Computed values

TaCsH2Cl8 in P-1 / r2SCAN+rVV10 / nearest neighbours (H–Cl): 1.30 Å / nearest neighbours (Ta–Cl): 2.35 Å / nearest neighbours (Cs–Cl): 3.57 Å
monoclinic gallium oxide, substitutional chlorine impurity at the oxygen site / hybrid DFT (HSE06) / net spin moment (charge +1): 0 μB